| compound | space group | system | functional | magnetic moment [μB/atom] |
|---|---|---|---|---|
| IrMn3Si(110) | #198 | d_slab = 8.8 Å | r²SCAN | 2.41 |
| CmCl3 | P63/m | (0001) surface, 8.2 Å film | PBEsol+U | 1.75 |
| AlCo3Cu2Ni6 | #71 | - | OFR2 | 0.62 |
| Ni3Pt2(101) | #139 | d_slab = 10.6 Å | HSE06 | 0.68 |